When Ca2Pt3Cu in R-3m is calculated with r2SCAN meta-GGA, the a is 5.477 Å, the cell parameter along the c axis is 12.49 Å, the density is 11.19 g/cm³, the mean nearest-neighbour (NN) spacing is 2.756 Å and the mean bond length at the Ca site for 16-fold coordination is 3.173 Å.

We ran r2SCAN meta-GGA on VMo in P4/nmm and found that its a is 3.063 Å, its cell parameter along the c axis is 6.115 Å, its density is 8.503 g/cm³, its mean nearest-neighbour (NN) spacing is 2.637 Å and its minimum atomic pair distance r_min is 2.625 Å.

We ran r2SCAN meta-GGA on Nb on the Cu site (NbCu) in C16 Al2Cu (25% Nb substitution) and found that its a is 6.058 Å, its cell parameter along the c axis is 5.090 Å, its average distance from the dopant site to its 10 nearest neighbors is 2.691 Å and its volume change per atom is 8.139 %.

When Sb substituting for Te (site 2 of 3) in Cd6SSe2Te3 in Cm (16.7% Sb) is calculated with r2SCAN meta-GGA, the a is 16.49 Å, the b lattice parameter is 4.380 Å, the cell parameter along the c axis is 10.74 Å, the average distance from the dopant site to its 4 nearest neighbors is 2.773 Å and the volume change per atom is -0.330 %.

When W on the Nb site (W(Nb)) in Nb2VPd9 in P4/mmm (1 of 4 replaced) is calculated with r2SCAN meta-GGA, the a is 3.933 Å, the cell parameter along the c axis is 11.74 Å, the average distance from the dopant site to its 12 nearest neighbors is 2.767 Å and the volume change per atom is -0.400 %.

We ran r2SCAN meta-GGA on Sn on the Ru site (SnRu) in RuCuO4 in Pnc2 (1 of 4 replaced) and found that its a is 4.934 Å, its b lattice parameter is 4.437 Å, its cell parameter along the c axis is 5.615 Å, its average distance from the dopant site to its 6 nearest neighbors is 2.058 Å and its volume change per atom is 1.782 %.

When Sr4Ag in Fdd2 is calculated with r2SCAN meta-GGA, the a is 14.65 Å, the b lattice parameter is 15.36 Å, the cell parameter along the c axis is 8.814 Å, the density is 3.069 g/cm³, the mean nearest-neighbour (NN) spacing is 3.148 Å and the minimum atomic pair distance r_min is 3.140 Å.

We ran r2SCAN meta-GGA on Ga on the Al site (GaAl) (next to 6 Rh and 2 Ru) in RuRh5Al6 in Immm (1 of 12 replaced) and found that its a is 4.209 Å, its b lattice parameter is 5.958 Å, its cell parameter along the c axis is 12.63 Å, its average distance from the dopant site to its 8 nearest neighbors is 2.585 Å and its volume change per atom is 0.175 %.

We ran r2SCAN meta-GGA on Ga on the Ge site (GaGe) (site 2 of 2) in CdZnGe2As4 in I-4 (1 of 8 replaced) and found that its a is 5.800 Å, its cell parameter along the c axis is 11.36 Å, its average distance from the dopant site to its 4 nearest neighbors is 2.454 Å and its volume change per atom is -0.126 %.

When Fe substituting for Si in BeAg2SiTe4 in I-4 (1 in 4) is calculated with r2SCAN meta-GGA, the a is 6.221 Å, the cell parameter along the c axis is 11.60 Å, the average distance from the dopant site to its 4 nearest neighbors is 2.569 Å and the volume change per atom is -0.082 %.

When Fe on the Pt site (Fe(Pt)) (site 1 of 2) in VPt3S8 in P-3m1 (1 of 9 replaced) is calculated with r2SCAN+rVV10, the a is 3.488 Å, the cell parameter along the c axis is 20.79 Å, the average distance from the dopant site to its 6 nearest neighbors is 2.297 Å and the volume change per atom is -1.724 %.

When MnCoSi2 in C2/m is calculated with r2SCAN meta-GGA, the a is 5.442 Å, the b lattice parameter is 5.441 Å, the cell parameter along the c axis is 2.792 Å, the density is 6.832 g/cm³, the mean nearest-neighbour (NN) spacing is 2.376 Å and the mean bond length at the Co site for 8-fold coordination is 2.377 Å.

When Ir2Rh in I4/mmm is calculated with r2SCAN meta-GGA, the a is 2.713 Å, the cell parameter along the c axis is 11.52 Å, the density is 19.10 g/cm³, the mean nearest-neighbour (NN) spacing is 2.698 Å and the minimum atomic pair distance r_min is 2.691 Å.

We ran r2SCAN+D3(BJ) on In substituting for Se (site 2 of 3) in HfSe3 in P21/m (1 in 24) and found that its a is 5.323 Å, its b lattice parameter is 3.713 Å, its cell parameter along the c axis is 9.755 Å, its average nearest-neighbor distance at the doped site is 2.767 Å and its volume change per atom is 0.545 %.

When Cd on the Au site (CdAu) (site 3 of 4) in Au4In3Sb3 in P3m1 (25% Cd substitution) is calculated with r2SCAN meta-GGA, the a is 4.607 Å, the cell parameter along the c axis is 13.64 Å, the average distance from the dopant site to its 8 nearest neighbors is 3.014 Å and the volume change per atom is 3.563 %.

When CsMoTeO6 in P312 is calculated with r2SCAN meta-GGA, the a is 5.346 Å, the cell parameter along the c axis is 6.611 Å, the density is 4.591 g/cm³, the mean nearest-neighbour (NN) spacing is 2.080 Å and the minimum atomic pair distance r_min is 1.947 Å.

When Hf on the Pt site (HfPt) in 1T-platinum ditelluride (1 of 9 replaced) is calculated with DFT (PBEsol), the a is 4.013 Å, the cell parameter along the c axis is 5.404 Å, the average distance from the dopant site to its 6 nearest neighbors is 2.817 Å and the volume change per atom is 3.037 %.

When UFe2P2 in P4/nmm is calculated with DFT (PBEsol), the a is 3.862 Å and the cell parameter along the c axis is 8.814 Å.

We ran r2SCAN meta-GGA on Ta on the Hf site (Ta(Hf)) in Hf2V3Fe in R-3m (1 of 8 replaced) and found that its a is 5.138 Å, its cell parameter along the c axis is 12.01 Å, its average distance from the dopant site to its 16 nearest neighbors is 2.984 Å and its volume change per atom is -0.858 %.

We ran r2SCAN+rVV10 on TiMnS4 in P2/m and found that its a is 5.806 Å, its b lattice parameter is 3.376 Å and its cell parameter along the c axis is 6.181 Å.

We ran r2SCAN meta-GGA on As on the Si site (AsSi) in Sn3Ge8Si in P3m1 (1 of 4 replaced) and found that its a is 4.164 Å, its cell parameter along the c axis is 20.53 Å, its average distance from the dopant site to its 4 nearest neighbors is 2.580 Å and its volume change per atom is 0.627 %.

When an Y-for-Mn substitution in AlB2-type manganese diboride (1/8 substitution) is calculated with r2SCAN meta-GGA, the a is 3.042 Å, the cell parameter along the c axis is 3.219 Å, the average distance from the dopant site to its 12 nearest neighbors is 2.475 Å and the volume change per atom is 9.136 %.

When Ag on the Cu site (AgCu) in MgCu2In in P63/mmc (1 of 12 replaced) is calculated with r2SCAN meta-GGA, the a is 4.382 Å, the cell parameter along the c axis is 8.085 Å, the average distance from the dopant site to its 11 nearest neighbors is 2.827 Å and the volume change per atom is 1.865 %.

When Ca2Ni4InSb3 in P-4m2 is calculated with r2SCAN meta-GGA, the a is 4.340 Å and the cell parameter along the c axis is 10.33 Å.